First-principles data

glassy Ga2O3, Ga atom (bonded to 5 O; 2.62 Å from the defect) at interstitial H (charge -1; as a hydroxyl; nearest metals Ga at 2.6 Å, Ga at 2.6 Å, Ga at 2.8 Å, Ga at 2.8 Å and Ga at 2.9 Å) by r²SCAN (remark: such values missed their lab check; a learned potential made the glass; metals trap two of the electrons, and in HSE06 such forms are almost never as stable as charge +1) → nuclear quadrupole coupling constant C_Q of ⁷¹Ga -17.2 MHz, EFG asymmetry parameter η 0.67
In at the Σ17 (410)[001] symmetric tilt grain boundary in fcc Cu, substituting on the most open Cu site, one solute atom per 0.79 nm² by r²SCAN (remark: this method missed its lab check) → energy change on moving the solute from a substitutional site in bulk Cu to the segregation site -1.13 eV
Cu at the (20-21)[1-210] symmetric tilt grain boundary of hcp Ru, one solute atom per 0.72 nm² by GGA-PBEsol (remark: the same calculation in r2SCAN missed its lab check) → min E_seg vs. substitutional solute in bulk Ru (E_seg < 0: segregation favored) -0.55 eV
amorphous Al2O3 surface at a coverage of 7.2 OH per nm², Cl atom (bonded to Mo; accepting 2 H bonds from O; one of 4 alike) of intact adsorbed MoOCl4, coverage 0.90 per nm² by r²SCAN on r²SCAN+rVV10 geometries (remark: one small patch, and a learned potential made the glass; the surface is metastable, as it has a lower form; less sure, as electrons probably drifted into a level that the hole pulls down) → Bader charge on Cl in the core-hole state, including the charge of the hole 0.08 e, Bader electrons gained by the adsorbate upon core-hole creation (overestimates the charge transfer) 0.15
baddeleyite-type HfO2, H–H defect pair (H_{i}–H_{i}), net spin 1 μB at charge +1 and 0 μB at charge 0, in a metastable form at charge +1 by HSE (remark: one charge is never the lowest (negative U); from an extrapolated curve; such values missed their lab check) → relaxation energy in charge state +1, from the equilibrium geometry of charge state 0 2.10 eV
reaction SiHBr2* → SiBr2* + H* on Si-terminated ZrSi2(021) (axes c < a < b) by rev-vdW-DF2 (remark: not checked against measurements) → energy of reaction with all species adsorbed separately -0.41 eV
gas-phase dissociative electron attachment e⁻ + MoCp(allyl)(CO) → MoCp(allyl)⁻ + CO by ωB97M-V//ωB97X-D3(BJ) (remark: not checked against measurements; a ground state's spin is unsure) → thermodynamic threshold energy at 0 K 1.03 eV
NO on Si-terminated CoSi2(111) with 2.7 Co atoms per nm² preadsorbed, 1.12 nm² cell by rev-vdW-DF2 (remark: the program warned about an electronic state) → total net Bader charge summed over the adsorbate atoms -0.28 e, work-function difference between the surface with and without the adsorbate 0.07 eV, maximum harmonic vibrational wavenumber of the adsorbate 1815 cm^-1